Compound	Symmetry	Theory	Result
ScAg₂In	Fm3̄m	r²SCAN+rVV10	ω_max(Γ) without LO-TO splitting 203 cm⁻¹; min. optical phonon freq. 100 cm⁻¹; Sc vibrational wavenumber (in phase with its own images) 190 cm⁻¹
Li₂CuP₂	P4/mbm	r²SCAN	ω_max(Γ) without LO-TO splitting 436 cm⁻¹; min. optical phonon freq. 111 cm⁻¹; r.m.s. frequency √⟨ω²⟩ of the vibrational modes 259 cm⁻¹
cesium nonachlorodibismuthate	P3̄m1	r²SCAN+rVV10	ω_max(Γ) without LO-TO splitting 291 cm⁻¹; phonon frequency ω of the strongest Raman-active mode with 120 < ω < 400 cm⁻¹ 291 cm⁻¹; Raman scattering efficiency of the strongest peak in the 120–400 cm⁻¹ range 494.8 10⁻⁹ per cm and steradian; total Raman scattering efficiency in the 120–400 cm⁻¹ range (excluding LO modes) 850.7 10⁻⁹ per cm and steradian; Raman area ratio A_peak/A_total (strongest peak within 120–400 cm⁻¹ over full spectrum) 33 %
VCrH₄	P4/mmm	r²SCAN	ω_max(Γ) without LO-TO splitting 1353 cm⁻¹; min. optical phonon freq. 235 cm⁻¹; H vibrational wavenumber (in phase with its own images) 1189 cm⁻¹